Simulation summary

compound & space group & case & functional & volume [Å³ per atom] \\
\hline
zinc-blende Si$_{0.5}$Ge$_{0.5}$ & - & +0.5% isotropic strain within the (001) plane & BLYP & 23 \\
Ta$_{2}$RhAl$_{5}$ & P4/mmm & - & GGA-PBEsol & 15 \\